r2SCAN+rVV10 predicts that C9H11ClN2O (P-1) has a shear elastic modulus of 4.1 GPa, an E-modulus of 11.2 GPa, a lateral contraction ratio ν of 0.36, a mass density of 1.42 g/cm^3, a bulk modulus of 12.9 GPa and an A^U of 3.7. r2SCAN meta-GGA gives SrRh2B2 (I4/mmm) a bulk modulus K of 101 GPa.